DFT results

| compound | case | theory | remark | result |
|---|---|---|---|---|
| corundum (Al2O3) | substitutional Zn impurity at the Al site (Zn(Al)), charge +1, spin 1, about C3 symmetry, nucleus: Al with 6 O at 1.84 to 1.98 Å, 1.9 Å from the atom with the most spin, mean of 3 alike | r2SCAN on HSE06 geometries | the sign means little, as η is near 1 | ²⁷Al CQ -1.95 MHz |
| wurtzite AlN | vacancy-H pair (Va(N)–H(i)), charge -1, spin 1/2, about C1 symmetry, nucleus: Al with 4 N at 1.87 to 1.89 Å, 3.08 Å from the atom with the most spin | r2SCAN on HSE06 geometries | - | ²⁷Al CQ 0.90 MHz; site spin magnetisation (Voronoi-cell integration) 0.010 electrons |